Computed values

| formula | space group | method | remark | maximum zone-center phonon frequency (no LO-TO splitting) [cm^-1] |
|---|---|---|---|---|
| orthorhombic B3PAsSb | Imm2 | PBEsol | without LO-TO splitting | 722 |